Calculations on an Y atom occupying a Rh lattice site (Y_Rh) in rhodium silicide in Pnma, orthorhombic with optB86b-vdW on r²SCAN geometries (remark: not checked against measurements; may not be converged with the cell's size) yield a solution energy (against bulk Y and bulk Rh) of 2.35 eV.